Simulation summary

SiCl3OC(CH3)(CHC(CH3)(O)) adsorbed on Si-terminated MnP-type RhSi(011) (axes b < a < c) was studied in rev-vdW-DF2 (remark: this method missed its lab check; a lower, chelated state may have been missed), where its energy of adsorption (negative = exothermic) equals -2.11 eV and its formation energy against CH₄(g), H₂O(g), SiH₄(g), HCl(g) and H₂(g) equals 0.40 eV. HCl adsorbed on Al/Sc-terminated Al3Sc(111) precovered with 8.6 Cl per nm² (1.16 nm² cell) was studied in r²SCAN+rVV10//rev-vdW-DF2 (remark: the same calculation in rev-vdW-DF2 missed its lab check on clean surfaces), where its energy of adsorption (negative = exothermic) equals -0.22 eV. Within RPA@PBEsol//r²SCAN+rVV10, atomic oxygen on the bare Ru(0001) surface (areal density of adsorbates: 0.99 nm⁻²) is found to have an adsorption energy, defined as E(adsorbate/surface) − E(surface) − E(free adsorbate) of -5.26 eV. Zr(OiPr)4 adsorbed on α-cristobalite SiO2(101) with 4.9 single silanols per nm² (molecular adsorption, coverage 0.61 nm⁻²) was studied in HSE06-D3//r²SCAN+rVV10 (remark: the same calculation in r2SCAN+rVV10 missed its lab check; counts from the monomer, though the vapour can be largely dimers; at best metastable, as a reacted form is lower in r2SCAN+rVV10), where its adsorption energy, defined as E(adsorbate/surface) − E(surface) − E(free adsorbate) equals -1.62 eV. Ga(acac)3 adsorbed on hydroxylated α-Al2O3(0001), with 15.3 bridging OH per nm² (coverage 0.73 per nm², intact) was studied in ωB97M-V//r²SCAN+rVV10 (remark: not checked against measurements), where its adsorption energy, defined as E(adsorbate/surface) − E(surface) − E(free adsorbate) equals -1.20 eV. ZrCl₄ on clean Ge(100)-p(2×2) with buckled dimers (molecular adsorption, coverage 0.78 nm⁻²) was studied in HSE06-D3//r²SCAN+rVV10 (remark: the same calculation in r2SCAN+rVV10 missed its lab check), where its adsorption energy, defined as E(adsorbate/surface) − E(surface) − E(free adsorbate) equals -1.49 eV. Within HSE06-D3//r²SCAN+rVV10, NH₃ adsorbed on GaN(0001) with 3/4 ML Cl (three Cl per four top Ga atoms) (molecular adsorption, coverage 0.95 nm⁻²) (remark: not checked against measurements; distant slab atoms move, so it may depend on the cell's size; the slab has an unscreened polarization field; at best metastable, as a reacted form is lower in r2SCAN+rVV10) is found to have an adsorption energy, defined as E(adsorbate/surface) − E(surface) − E(free adsorbate) of -1.48 eV. AlH₃(N(CH₃)₃)/RhAl(110) (Al/Rh termination) was studied in optB88-vdW//rev-vdW-DF2 (remark: the same calculation in rev-vdW-DF2 missed its lab check), where its energy of adsorption (negative = exothermic) equals -3.03 eV and its formation energy ΔE_f with respect to solid aluminum and gaseous CH₄, NH₃ and H₂ equals -0.64 eV.